Calculated properties

* Cs3AuI2 (No. 164): r2SCAN meta-GGA density 4.25 g/cm³, energy above competing phases 27 meV/atom, cohesive energy 2.61 eV/atom
* TaMoH3 (No. 129): r2SCAN meta-GGA density 11.21 g/cm³, energy above competing phases 75 meV/atom, cohesive energy 4.15 eV/atom, states at Fermi level 0.38 per eV per atom
* ScMoSi (No. 129): DFT (PBEsol) density 5.56 g/cm³, states at Fermi level 0.71 per eV per atom
* TiNb4In (Cmmm): DFT (PBEsol) density 8.30 g/cm³, states at Fermi level 1.02 per eV per atom
* Pb2(SeO3)F2 (No. 8): r²SCAN+rVV10 density 7.45 g/cm³, energy above competing phases 38 meV/atom, cohesive energy 4.06 eV/atom
* vacancy-ordered double perovskite Cs2PdBr6 (No. 225): r²SCAN+rVV10 density 4.80 g/cm³, energy above competing phases -57 meV/atom, cohesive energy 2.85 eV/atom
* AuOCl (P21/c): r²SCAN+rVV10 density 7.22 g/cm³, energy above competing phases 52 meV/atom, cohesive energy 2.93 eV/atom
* Ti2H3 (No. 115): DFT (PBEsol) density 4.04 g/cm³, states at Fermi level 0.42 per eV per atom
* BaMgAl2Si (I4mm): DFT (PBEsol) density 3.51 g/cm³, states at Fermi level 0.22 per eV per atom
* AgScS2 (No. 20): r²SCAN+rVV10 density 4.60 g/cm³, energy above competing phases -11 meV/atom, cohesive energy 4.82 eV/atom
* Sr3Cd6Sb4P2 (No. 12): r²SCAN+rVV10 density 5.88 g/cm³, cohesive energy 2.79 eV/atom
* LiBeVO4 (No. 63): r2SCAN meta-GGA density 3.18 g/cm³, energy above competing phases 96 meV/atom, cohesive energy 5.62 eV/atom